Computed values

| compound | symmetry | system | theory | result |
|---|---|---|---|---|
| AlGaCuTa | Pmmm, no. 47 | neutral copper antisite on the tantalum site (CuTa), 32-atom cell | HISS | density of states within about 0.4 eV of the Fermi level 0.194 states/eV per atom |
| GaAl3IrCo3 | Pmmm, no. 47 | - | GGA-PBEsol | density of states within about 0.4 eV of the Fermi level 0.463 states/eV per atom; spin polarisation near the Fermi level 3.09 %; shear modulus (Hill average) 110.2 GPa; Young's modulus (Hill average) 280.8 GPa; highest zone-centre vibration of the computed cell 411.6 cm⁻¹; largest spin moment on one atom 0.141 μB |
| Pt6Pd4Si5 | C2 | Ni substituting for Pt (site 5 of 6), 1 in 12 | HSE03 | density of states within about 0.4 eV of the Fermi level 0.298 states/eV per atom |
| half-Heusler NiTiSb | - | platinum incorporated on the nickel sublattice (PtNi), 1 in 8 | DFT-LDA | density of states within about 0.4 eV of the Fermi level 1.322 states/eV per atom |
| SnSi5C4Ge2 | Pmm2, no. 25 | nitrogen incorporated on the carbon sublattice (NC) (site 1 of 4), 1 in 16 | HSE | density of states within about 0.4 eV of the Fermi level 0.085 states/eV per atom |
| Ni31Si12 | P321 | neutral Ni vacancy (site 2 of 8), 43-atom cell | HSE | density of states within about 0.4 eV of the Fermi level 0.390 states/eV per atom |
| Sc4S3 | Cmmm, no. 65 | - | r²SCAN | density of states within about 0.4 eV of the Fermi level 0.534 states/eV per atom |
| Sc4ZrNi2Bi | Fmmm | Mg substituting for Bi, 1 in 4 | GGA-PBEsol | density of states within about 0.4 eV of the Fermi level 1.160 states/eV per atom |
| Sr2PtCu3As4 | P-4m2 | Pb substituting for As (site 2 of 3), 25% Pb | GGA-PBEsol | density of states within about 0.4 eV of the Fermi level 0.342 states/eV per atom |
| β-Ta2N | - | chlorine incorporated on the nitrogen sublattice (ClN) (site 2 of 2), 1 in 9 | HISS | density of states within about 0.4 eV of the Fermi level 0.338 states/eV per atom |
| IrGe4 | P3121, no. 152 | calcium incorporated on the iridium sublattice (CaIr), 1 in 6 | GGA-PBEsol | density of states within about 0.4 eV of the Fermi level 0.322 states/eV per atom |
| NiMo9Si6 | C2, no. 5 | neutral missing molybdenum atom (VMo) (15-fold site), 32-atom cell | optPBE-vdW | density of states within about 0.4 eV of the Fermi level 0.645 states/eV per atom |